Computed values

Tl3Y2LaSe6 in #12 by rVV10 (remark: doubtful: it includes the strain energy of another functional's geometry) → mixing energy relative to LaTlSe2 and YTlSe2 in the R-3m structure 4.199 meV per atom